According to PET-OMat-S (machine-learned potential), tetragonal Ba4ZnAl (P4/mmm) has a C44 of 8.12 GPa, an isotropic Poisson ratio (VRH) of 0.235, a longitudinal sound velocity v_l (polycrystalline) of 2.577 km/s, a transverse sound velocity v_t of the polycrystalline aggregate of 1.517 km/s and a Debye characteristic temperature from elastic data of 141.5 K. At the HISS level, hexagonal ZrP2 (P6/mmm) shows a lowest optical phonon frequency at Γ (imaginary shown as negative) of 91.50 cm-1.